formula	system	method	remark	result
the aqueous cleavage of the Si-C bond of Si(CH2SiH3)2F-CH2SiH3 (a cluster model of SiC or SiCO) by water	3 further explicit waters, in pure water, associative path	ωB97M-V/SMD//B3LYP-D4	this method missed its lab check	ΔGRC relative to isolated reactants (T = 25 °C) 22.4 kJ/mol; relative Gibbs energy of TS1 (Si-O formation, 25 °C, separated reactants taken as zero) 114.7 kJ/mol; free energy of intermediate 1 (adduct) at 25 °C with respect to the separated reactants 107.8 kJ/mol; Gibbs free energy change from the separated reactants to the second intermediate, an adduct, at 25 °C 111.5 kJ/mol; Gibbs energy of the third transition state relative to the separated reactants (Si-C breaks and 2 H transfers, 25 °C) 181.5 kJ/mol; Gibbs energy ΔG of the post-reactive complex relative to the reactants at infinite separation (25 °C) -69.2 kJ/mol
aqueous cleavage of the Si-O bond of Si(OH)2-O in the ring Si(OH)2O(SiH2O)4 (a cluster model of SiO2) by water (helped by H3PO4)	3 additional explicit H₂O, etchant at 1 mol L⁻¹, associative reaction path	ωB97M-V/C-PCM//B3LYP-D4	this method missed its lab check	ΔGRC relative to isolated reactants (T = 25 °C) 15.0 kJ/mol; relative Gibbs energy of TS1 (Si-O formation, 25 °C, separated reactants taken as zero) 69.7 kJ/mol; free energy of intermediate 1 (adduct) at 25 °C with respect to the separated reactants 53.2 kJ/mol; Gibbs free energy change from the separated reactants to the second intermediate, an adduct, at 25 °C 90.5 kJ/mol; Gibbs free energy of TS3 (Si-O bond cleavage and H transfer) relative to the separated reactants at 25 °C 99.9 kJ/mol; Gibbs energy ΔG of the post-reactive complex relative to the reactants at infinite separation (25 °C) 31.4 kJ/mol
the aqueous cleavage of the Si-Ge bond of Si(GeH3)(OH)2-GeH3 (a cluster model of SiGe) by HF with H3O⁺	3 further explicit waters, etchant at 1 mol/L, its parts already together, associative path	ωB97M-V/C-PCM//B3LYP-D4	this method missed its lab check	ΔGRC relative to isolated reactants (T = 25 °C) 19.7 kJ/mol; ΔG at 25 °C from the separated reactants to the first transition state (Si–F bond formation with hydrogen transfer) 73.1 kJ/mol; free energy of intermediate 1 (adduct) at 25 °C with respect to the separated reactants 76.1 kJ/mol; Gibbs free energy of TS2 (Si–Ge bond cleavage) relative to the separated reactants at 25 °C 94.5 kJ/mol; relative Gibbs energy ΔG of INT2 (bond cleaved, incoming group bound to the central atom, 25 °C, separated reactants as zero) 83.4 kJ/mol; Gibbs energy ΔG of the post-reactive complex relative to the reactants at infinite separation (25 °C) -95.1 kJ/mol
the aqueous cleavage of the Sn-O bond of Sn(OH)3-OIn(OH)2(H2O) (a cluster model of an oxide of In, Ga, Zn or Sn, such as IGZO or ITO) by HF	3 further explicit waters, etchant at 1 mol/L, a path on which the metal first binds the new group	LC-ωPBE-D3(BJ)/SMD//B3LYP-D4	this method missed its lab check; includes the metal's uptake of water; the metal may hold too few waters; forms with a further bridge, which can be much lower, were left out	ΔGRC relative to isolated reactants (T = 25 °C) -79.6 kJ/mol; relative Gibbs energy of TS1 (Sn-F formation, 25 °C, separated reactants taken as zero) -59.7 kJ/mol; ΔG(INT) relative to isolated reactants (bond unbroken, new metal-bound group other than H₂O, T = 25 °C) -120.7 kJ/mol; Gibbs free energy of TS2 (Sn–O bond cleavage) relative to the separated reactants at 25 °C -67.5 kJ/mol; Gibbs energy ΔG of the post-reactive complex relative to the reactants at infinite separation (25 °C) -73.6 kJ/mol
cleavage of the Si–N bond by HF in water for the Si(OH)3-NHCH3 cluster model of SiCN	3 additional explicit H₂O, etchant at 1 mol L⁻¹, associative reaction path	DLPNO-CCSD(T)/CBS//B3LYP-D4 plus ωB97M-V/SMD solvation	this method missed its lab check	ΔGRC relative to isolated reactants (T = 25 °C) -3.2 kJ/mol; relative Gibbs energy of TS1 (Si-F formation, 25 °C, separated reactants taken as zero) 4.9 kJ/mol; Gibbs free energy of the intermediate (adduct) relative to the separated reactants at 25 °C -56.9 kJ/mol; Gibbs free energy of TS2 (Si–N bond cleavage) relative to the separated reactants at 25 °C -35.9 kJ/mol; Gibbs energy ΔG of the post-reactive complex relative to the reactants at infinite separation (25 °C) -65.4 kJ/mol
the aqueous cleavage of the Ge-H bond of GeH(GeH3)2-H (a cluster model of germanium) by F⁻	3 further explicit waters, etchant at 1 mol/L, direct path with no adduct	LC-ωPBE-D3(BJ)/SMD//B3LYP-D4	this method missed its lab check	ΔGRC relative to isolated reactants (T = 25 °C) 33.6 kJ/mol; ΔG‡ vs. separated reactants (Ge–F formation, Ge–H cleavage, H transfer, 25 °C) 180.6 kJ/mol; Gibbs energy ΔG of the post-reactive complex relative to the reactants at infinite separation (25 °C) 63.3 kJ/mol
the aqueous cleavage of the Sn-O bond of Sn(OH)3-OSn(OH)2CH3 (a cluster model of a tin-oxo resist) by F⁻	3 further explicit waters, etchant at 1 mol/L, a path on which the metal first binds the new group	PBE0-D3(BJ)/SMD//B3LYP-D4	this method missed its lab check; includes the metal's uptake of water; the metal may hold too few waters; forms with a further bridge, which can be much lower, were left out	ΔGRC relative to isolated reactants (T = 25 °C) -12.3 kJ/mol; ΔG at 25 °C from the separated reactants to the first transition state (Sn–F bond formation with hydrogen transfer) 1.1 kJ/mol; ΔG(INT) relative to isolated reactants (bond unbroken, new metal-bound group other than H₂O, T = 25 °C) -51.2 kJ/mol; Gibbs free energy of TS2 (Sn–O bond cleavage) relative to the separated reactants at 25 °C -12.8 kJ/mol; Gibbs energy ΔG of the post-reactive complex relative to the reactants at infinite separation (25 °C) -27.7 kJ/mol
Si-O cleavage by aqueous acetic acid in a Si(OSiH3)(OH)2-OSiH3 cluster representing SiO2	3 additional explicit H₂O, etchant at 1 mol L⁻¹, associative reaction path	r2SCAN-D4/SMD//B3LYP-D4	this method missed its lab check	ΔGRC relative to isolated reactants (T = 25 °C) 12.6 kJ/mol; relative Gibbs energy of TS1 (Si-O formation, 25 °C, separated reactants taken as zero) 66.0 kJ/mol; free energy of intermediate 1 (adduct) at 25 °C with respect to the separated reactants 62.6 kJ/mol; Gibbs free energy change from the separated reactants to the second intermediate, an adduct, at 25 °C 69.0 kJ/mol; ΔG‡ for Si-O bond cleavage via TS3 measured from the separated reactants at 25 °C 76.5 kJ/mol; Gibbs energy ΔG of the post-reactive complex relative to the reactants at infinite separation (25 °C) 44.5 kJ/mol
Al–O bond cleavage in Al(OH)2(H2O)-OAl(OH)2(H2O) (a cluster model of Al2O3) by OH⁻ in aqueous solution	with 3 extra water molecules treated explicitly, 1 mol L⁻¹ etchant, via hydrolysis	ωB97M-V/C-PCM//B3LYP-D4	this method missed its lab check; includes the metal's uptake of water; the metal may hold too few waters; forms with a further bridge, which can be much lower, were left out	ΔGRC relative to isolated reactants (T = 25 °C) -81.8 kJ/mol; Gibbs energy of the activated complex for aluminum–oxygen bond rupture minus that of the isolated reactants at 25 °C -54.9 kJ/mol; Gibbs energy ΔG of the post-reactive complex relative to the reactants at infinite separation (25 °C) -65.8 kJ/mol
cleavage of the Si–N bond by HF in water for the Si(NH2)3-N(CH3)SiH3 cluster model of SiCN	3 additional explicit H₂O, etchant at 1 mol L⁻¹, associative reaction path	r2SCAN-D4/SMD//B3LYP-D4	this method missed its lab check	ΔGRC relative to isolated reactants (T = 25 °C) -9.8 kJ/mol; relative Gibbs energy of TS1 (Si-F formation, 25 °C, separated reactants taken as zero) 11.4 kJ/mol; free energy of intermediate 1 (adduct) at 25 °C with respect to the separated reactants -44.1 kJ/mol; Gibbs free energy change from the separated reactants to the second intermediate, an adduct, at 25 °C -7.4 kJ/mol; Gibbs free energy change at 25 °C from the isolated reactants to the third transition state (transfer of hydrogen) -3.8 kJ/mol; G_rel of the 3rd intermediate (adduct, T = 25 °C, zero at isolated reactants) -16.3 kJ/mol
hydrolysis of the Ge–F bond in [GeF4–F]⁻ by H2O in aqueous solution	in neat water with 3 additional explicit waters, associative route	PBE0-D3(BJ)/SMD//B3LYP-D4	this method missed its lab check	ΔGRC relative to isolated reactants (T = 25 °C) 20.8 kJ/mol; relative Gibbs energy of TS1 (Ge-O formation, 25 °C, separated reactants taken as zero) 31.6 kJ/mol; free energy of intermediate 1 (adduct) at 25 °C with respect to the separated reactants -22.2 kJ/mol; Gibbs free energy change from the separated reactants to the second intermediate, an adduct, at 25 °C -7.8 kJ/mol; Gibbs free energy of TS3 (Ge-F bond cleavage and H transfer) relative to the separated reactants at 25 °C 32.8 kJ/mol; Gibbs energy ΔG of the post-reactive complex relative to the reactants at infinite separation (25 °C) -0.8 kJ/mol
aqueous-phase scission of the Si-O linkage by HF with H3O⁺ in the Si(OSiH3)2(CH3)-OSiH3 cluster representing a low-κ organosilicate dielectric	1 M pre-complexed etchant, +3 explicit H2O, direct reaction, no adduct formed	LC-ωPBE-D3(BJ)/SMD//B3LYP-D4	this method missed its lab check	ΔGRC relative to isolated reactants (T = 25 °C) 31.3 kJ/mol; Gibbs free energy of the transition state (Si–F formation, Si–O cleavage, 3 H transfers) relative to the separated reactants at 25 °C 87.0 kJ/mol; Gibbs energy ΔG of the post-reactive complex relative to the reactants at infinite separation (25 °C) 26.8 kJ/mol